PBEsol gives zinc thiogallate (ZnGa<sub>2</sub>S<sub>4</sub>) [I-4, tetragonal] (using the ZnGa<sub>2</sub>Se<sub>4</sub> cell parameters) a minimum optical phonon frequency ω<sub>min</sub> at the Γ point (imaginary modes negative) of 98.20 cm⁻¹, a mean high-frequency relative permittivity of 5.948 and a n<sub>avg</sub> (long-wavelength limit, mean over directions) of 2.439.
PET-OMat-S (machine-learned potential) gives Mn<sub>2</sub>TlS<sub>2</sub> [I4/mmm, tetragonal] (remark: doubtful: it relaxed to a cell whose proportions differ from the given one's by over 8%) a minimum optical phonon frequency ω<sub>min</sub> at the Γ point (imaginary modes negative) of 30.31 cm⁻¹.
MACE-MPA-0 (machine-learned potential) gives Cu<sub>2</sub>InGaO<sub>4</sub> [P-3m1, trigonal] a minimum optical phonon frequency ω<sub>min</sub> at the Γ point (imaginary modes negative) of 44.69 cm⁻¹.
MACE-MPA-0 (machine-learned potential) gives Ta2Nb3C5 [C2/m] a minimum optical phonon frequency ω<sub>min</sub> at the Γ point (imaginary modes negative) of 106.1 cm⁻¹.